DFT results

β-Ga2O3 in C2/m, Cl on O's site next to S on O's site
functional: PBE0
transition level above valence band (+3/+1): 1.72 eV

rhombohedral BaIr₂Cu(101̄1) surface in R3m, outermost layer Ir, subsurface Ir and Ba and, on the other side, outermost layer Cu, subsurface Ba
functional: r2SCAN meta-GGA
mean surface energy: 1.52 J/m²
mean tensile surface stress averaged over directions: 0.5 N/m

triclinic strontium diselenite(010) surface in P1̄, outermost layer O, subsurface O and O
functional: r2SCAN meta-GGA
outer atoms move out from slab middle (O): 0.13 Å

orthorhombic TiCoP(100) surface in Pnma, outermost layer Ti, subsurface Co
functional: r2SCAN meta-GGA
outer atoms move out from slab middle (Ti): -0.24 Å

orthorhombic Sc₂Cr₄Si₅(101) surface in Ibam, outermost layer Si, subsurface Sc
functional: r2SCAN meta-GGA
work function: 4.01 eV

L12 VPd₃(110) surface, outermost layer 2 Pd, subsurface VPd
functional: r2SCAN meta-GGA
work function: 4.52 eV

triclinic MnInF₃(001) surface in P1̄, outermost layer In, subsurface F
functional: r²SCAN+U+rVV10
surface energy: 0.24 J/m²

Hf2TiS6 in C2/m, Hf on Ti's site, in the growth that favours it most
functional: r²SCAN+rVV10 with HSE06 band edges
remark: Its formation energy is below zero at every Fermi level, so either the crystal takes up this defect in bulk, or a competing phase that would limit it isn't listed
formation energy with Fermi level in mid gap: -0.14 eV